| compound | space group | system | method | remark | result |
|---|---|---|---|---|---|
| baddeleyite-type hafnium dioxide | - | Ir$_{\mathrm{Hf}}$, spin magnetic moments of 3 and 2 μB in charge states +2 and +1, respectively, metastable in charge state +1 | HISS | the spin is unsure; this method missed its lab check | (2+/+) CTL above the VBM 1.13 eV; (2+/+) CTL below the CBM 5.45 eV |
| gas-phase reaction HfCp2Cl2 + cyclo[OSiH2OSiH2OSiH2] → Hf(OSiH2OSiH2OSiH2Cl)Cp2Cl | - | second reactant: a molecular model of a siloxane ring of three Si; surface modeled: silica | ωB97M-V//ωB97X-D3(BJ) | - | κ$_{Eckart}$ (highest TS, 100 °C) 1; κ$_{Eckart}$ (highest TS, 200 °C) 1; κ$_{Eckart}$ (highest TS, 300 °C) 1; κ$_{Eckart}$ (highest TS, 400 °C) 1 |
| Pca2₁ ZrO$_2$ with La on 6.25% and Ta on 6.25% of the cation sites | - | σ = 0, single SQS configuration, Zr$_{28}$La$_2$Ta$_2$O$_{64}$ | DFT-LDA | not checked against measurements | average ion-clamped dielectric constant ε$_∞$ 5.52 |
| the first transition state in the aqueous cleavage of the Si-N bond of Si(OH)3-NH2 (a cluster model of silicon nitride) by water (helped by HF) | - | 3 further explicit waters, etchant at 1 mol/L, associative path; at this point: Si-O forms | B3LYP-D4/C-PCM | - | Si–N distance to the leaving group 1.872 Å; magnitude of the imaginary wavenumber 106 1/cm; silicon–oxygen separation along the forming bond 2.391 Å; forming bond–leaving group bond angle 173 deg |
| isolated neutral Ga–Sb diatomic system | - | lowest-energy spin-unrestricted solution found | scalar-relativistic r2SCAN | - | net unpaired electron count at an internuclear distance of 2.4 Å 2 |
| low-density amorphous InGaZnO$_4$ (4.75 g/cm³) | - | Ga atom (bonded to 4 O; 3.57 Å from the defect) at an O vacancy holding one H (charge +1; as H on metal; the missing O was bonded to 2 Ga and 1 Zn; nearest metals Ga at 1.7 Å, Ga at 1.9 Å, Zn at 2.3 Å, Ga at 3.6 Å and In at 3.8 Å) | HSE06 on r2SCAN geometries | such values missed their lab check; a learned potential made the glass; the sign means little, as η is near 1 | gallium-71 quadrupolar coupling C_Q 7.1 MHz |
| amorphous SiO$_2$ (low density) | - | reaction Si-O + HF → Si-F + H-O of one molecule with one Si-O bond, single typical site: bond length 1.62 Å, Si under attack with 4 O neighbors, departing O with 2 Si neighbors and a bond angle of 129° | transition-state theory on r2SCAN+rVV10 | not checked against measurements; the glass is a bond-switching model; may be several orders of magnitude too high; no tunnelling or back reaction | common logarithm of the rate constant in s⁻¹ at T = 25 °C, given a molecule neighboring the bond -9.3; log10 of the number of reactions per bond per second at 25 °C when equilibrated with the gas at 1 bar -9.4 |
| V$_3$B$_2$ | P4/mbm, #127 | - | GGA-PBEsol | not checked against measurements | electron-phonon coupling constant λ 0.169; λ$_{tr}$ (∥ a) 0.172; transport electron-phonon coupling strength λ$_{tr}$ for current along c 0.168; logarithmic mean phonon energy, ω$_{log}$ 41.3 meV |
| gas-phase dissociation GeEt3Cl → GeEt2Cl + C2H5 | - | - | ωB97M-V//ωB97X-D3(BJ) | not checked against measurements | BDE(0 K) 3.24 eV |
| α-aluminium oxide | R$\bar{3}$c, #167 | C$_{\mathrm{O}}$, charge +3, spin 1/2, about C1 symmetry, nucleus: O with 1 C at 1.41 Å and 3 Al at 1.89 to 2.19 Å, 1.41 Å from the atom with the most spin | r2SCAN on HSE06 geometries | - | oxygen-17 quadrupole coupling constant (QCC) -7.88 MHz; net spin within the atom's Voronoi cell 0.078 electrons |
| gas-phase reaction MoO2Cl2(py) → MoO2Cl2 + pyridine | - | py: pyridine | a collision-limit estimate on r2SCAN-D4//PBE0-D3(BJ) | not checked against measurements | log₁₀ of the upper-bound high-pressure-limit rate coefficient in s⁻¹ at 200 °C 10.3; log₁₀ of the upper-bound high-pressure-limit rate coefficient in s⁻¹ at 300 °C 11.7; log₁₀ of the upper-bound high-pressure-limit rate coefficient in s⁻¹ at 400 °C 12.8 |
| Pt(111) with 0.9×10¹⁴ O/cm² on its terrace | - | etch step *PtO + *O → PtO2(g) (the Pt is an adatom, and takes O from the terrace), surface unit cell of 1.07 nm² | r2SCAN+rVV10 | its electronic state is in doubt | Bader charge on the reacting O atom in the transition state -0.76 e |
| O dangling bond (backed by one Si) near the interface of SiO2 on Si0.75Ge0.25(001) strained to Si | - | depth in a-SiO$_2$ = 5.4 Å, relative to interface 1 | HSE | one site in one model; one charge is only metastable; a charge may be bound only by the small cell; has a partly filled orbital; this method missed its lab check | defect transition level above the valence band of Si$_{0.75}$Ge$_{0.25}$ for charge 0 → -1, without lattice relaxation after the transition -0.15 eV; structural relaxation energy after vertical charging, q = 0 to q = -1 0.26 eV; mass-weighted displacement ΔQ between charge states 0 and -1 1.0 amu^½ Å |
| reaction of adsorbed HI with adsorbed Cl to give adsorbed HCl and adsorbed I on Ru(0001) pre-covered with 7.9 Cl atoms per nm² | - | 1.02 nm² surface supercell | rev-vdW-DF2 | this method missed its lab check on clean surfaces' barriers; the barrier may be too high, as the path starts above the reactants' lowest state | reverse activation barrier from the separately adsorbed products 1.26 eV |
| gaseous In(CH2SiMe3)Cl2 | - | name: dichloro(trimethylsilylmethyl)indium | ωB97M-V//ωB97X-D3(BJ) | - | In 5p weight in the excess-electron MO of the relaxed anion 33 %; In 5s weight in the excess-electron MO of the relaxed anion 30 %; Cl 3p weight in the excess-electron MO of the relaxed anion 14 %; C 2p weight in the excess-electron MO of the relaxed anion 12 %; share of the attached electron's orbital in the relaxed anion not accounted for by the isolated atoms' occupied shells 6 %; rms radius of the anion orbital holding the extra electron after geometry relaxation 2.2 Å |
| the gas-phase reaction AsH2(vinyl) → AsH2 + vinyl | - | - | CCSD(T)//PBE0-D3(BJ) | not checked against measurements | BDE at 298 K 297.9 kJ mol⁻¹ |
| gas-phase reaction Mg(CF3)2 → Mg(CF3) + CF3 | - | - | a collision-limit estimate on CCSD(T)//PBE0-D3(BJ) | not checked against measurements | log₁₀ of the upper-bound high-pressure-limit rate coefficient in s⁻¹ at 200 °C -11.1; log₁₀ of the upper-bound high-pressure-limit rate coefficient in s⁻¹ at 300 °C -5.9; log₁₀ of the upper-bound high-pressure-limit rate coefficient in s⁻¹ at 400 °C -2.3 |
| hydroxylated monoclinic ZrO2(-111), with 4.5 bridging OH per nm² | - | reaction [C2H5O]* + HfCl4 → Cl* + [C2H5O]HfCl3* at a full inhibitor layer of ethanol (bound by EtOH + OH* → C2H5O* + H2O; 4.5 per nm²), 1.33 nm² cell | HSE06-D3(BJ)//r2SCAN+rVV10 | not checked against measurements; from a constrained structure, not a true saddle | transition-state energy referenced to the reactants at infinite separation -0.73 eV |
| amorphous Ga-Zn oxide (Ga:Zn = 5:1) | - | O atom (bonded to 3 Ga; 3.73 Å from the defect) at interstitial H (charge -1; as a hydroxyl; nearest metals Zn at 2.4 Å, Ga at 2.4 Å, Ga at 2.9 Å, Ga at 3.1 Å and Ga at 3.6 Å) | r²SCAN | such values missed their lab check; a learned potential made the glass; metals trap two of the electrons, and in HSE06 such forms are almost never as stable as charge +1; includes a lasting rearrangement of the glass | NQCC C_Q for ¹⁷O 5.49 MHz; quadrupolar asymmetry 0.37 |
| N_O in amorphous In-Zn oxide (In:Zn = 2:1) | - | at the oxygen site whose three bonds to indium measured 2.04, 2.05 and 2.11 Å before defect formation | HSE | a learned potential made the glass; not checked against measurements, and a related check on crystals missed; the RPA puts such levels lower in energy; one site in one model; includes a lasting rearrangement of the glass | (+/-) CTL below the CBM 0.57 eV |
| CHCO(ads) → CHC(ads) + O(ads) on the Cu(111) surface | - | - | harmonic transition-state theory on rev-vdW-DF2 | this method missed its lab check on barriers | log10 of the forward rate constant in s⁻¹ at 200 °C -12.1; log10 of the forward rate constant in s⁻¹ at 300 °C -8.0; log10 of the forward rate constant in s⁻¹ at 400 °C -5.0; log10 of the backward rate constant in site⁻¹ s⁻¹ at 300 °C and unit coverages 1.4 |
| aqueous Ga-P scission with HF$_2$⁻ as the etching species (Ga(OH)$_2$(H$_2$O)-PH$_2$ cluster for GaP) | - | 1 M etchant, 3 more waters treated explicitly, bond from the metal to the incoming group forms first | ωB97M-V/SMD//B3LYP-D4 | this method missed its lab check; the metal has fewer neighbors than in many solids, so may react far more easily than its film; the metal may hold too few waters; ωB97M-V's barriers on metals are below measured ones | gas-phase electronic contribution to ΔG‡ at 25 °C 110.4 kJ mol⁻¹; continuum solvation correction ΔΔG_solv to the free-energy barrier at 25 °C -23.2 kJ mol⁻¹; ZPE contribution to ΔG‡ at 25 °C -11.8 kJ mol⁻¹; thermal correction to ΔH‡ at 25 °C (ZPE not included) -3.6 kJ mol⁻¹; entropy term (-TΔS) of the free energy barrier at 25 °C 7.8 kJ mol⁻¹ |
| vacant O site near the boundary between non-crystalline Al$_2$O$_3$ and non-crystalline In$_3$GaZn$_2$O$_8$ | - | a-Al$_2$O$_3$ side, 0.4 Å from interface 2, local coordination 2 Al + 2 Zn | TASK | one site in one model; shallow levels aren't counted; a lower structure may be missing | equilibrium charge state over the entire bandgap of amorphous In$_3$GaZn$_2$O$_8$ 2 e |
| diamond-cubic germanium | Fd$\bar{3}$m, #227 | Al$_{\mathrm{Ge}}$, minimum-energy configuration at every charge state | DD-r2SCAN | - | defect relaxation volume in charge state -1 at E$_F$ = E$_{VBM}$ 2.5 Å³; relaxation volume in charge state -1 with the Fermi level at the conduction band minimum -5.2 Å³; change in formation energy per unit tensile biaxial strain in the (001) plane for charge state -1 with the Fermi level at the valence band maximum -15 meV/%; linear coefficient of E$_f$(ε) for uniaxial stress in the [110] direction, ε > 0 in tension, charge state -1, ε$_F$ at the VBM -7 meV/% |
| 4H-carborundum | P6$_3$mc, #186 | O$_{\mathrm{C}}$–O$_{\mathrm{C}}$, 4H polytype, q = -1, S = 1/2, C(h)–C(h) sites, near-C1 symmetry | DD-PBE0 on HSE06 geometries | - | integrated spin density summed over all C sites 0.28 electrons; integrated spin density summed over all O sites 0.03 electrons; integrated spin density summed over all Si sites 0.68 electrons |
| the reaction SiHCl3* → SiCl3* + H* on Si-terminated NbSi2(10-12) | - | - | harmonic transition-state theory on RPBE//rev-vdW-DF2 | the saddle is mainly another motion than the bond's breaking; the reactant is unbound in this method, so this means little | log10 of the forward rate constant in s⁻¹ at 200 °C 7.7; log10 of the forward rate constant in s⁻¹ at 300 °C 8.4; log10 of the forward rate constant in s⁻¹ at 400 °C 8.9 |
| SiHCl* → SiCl* + H* on the Si-terminated C54-TiSi$_2$(111) surface | - | - | rev-vdW-DF2 | this method missed its lab check | E$_a$ from the adsorbed reactant 0.51 eV |
| second Si–N cleavage intermediate of Si(NH$_2$)$_2$F-NHSiH$_3$ (SiN_x cluster model) in aqueous medium with HF as the attacking reagent | - | 3 further explicit waters, etchant at 1 mol/L, associative path; at this point: adduct | B3LYP-D4/C-PCM | - | Si–N distance to the leaving group 1.775 Å; new-bond length d(Si–O) 2.008 Å; new bond–leaving group bond angle 173 deg |
| bare W(110) | - | reaction HfCl4 → HfCl4* (between the inhibitors) at a full inhibitor layer of (dimethylamino)trimethylsilane (bound by SiMe3(NMe2) → SiC5H14N* + ½ H2; 2.0 per nm²), 1.48 nm² cell | optB88-vdW//r2SCAN+rVV10 | not checked against measurements; the inhibitors move aside, over an unknown barrier | reaction energy with the products still adsorbed, referenced to the separated reactants -1.50 eV |
| amorphous In-Ga-Zn oxide (In:Ga:Zn = 2:2:1) | - | O atom (bonded to 2 In and 1 Zn at 1.89 to 2.07 Å), defect-free, quenched sample 2 | r2SCAN with semicore states | such values missed their lab check; a learned potential made the glass | NQCC C_Q for ¹⁷O 5.92 MHz |
| an extra Na atom in amorphous ZrO2 | - | charge +1, mean over cells | r2SCAN+rVV10 on r2SCAN geometries | not checked against measurements; a learned potential made the glass; a lower path may be missing | ΔE‡ for 10 Å migration from the lowest-energy site 3.09 eV |
| the coincidence interface of C54 TiSi2(001) with Si-terminated 3C-SiC(111) | - | matched at 3:7 surface cells, rotated by 10.7°, SiC strained by 1.6% and 1%, with a the shortest axis and c the longest | RPBE | the same calculation in r2SCAN missed its lab check; an idealized interface; its electronic or magnetic state is unsure | adhesion energy 2.49 J m⁻²; work of separation, with each side retaining its own interfacial atoms 2.53 J m⁻² |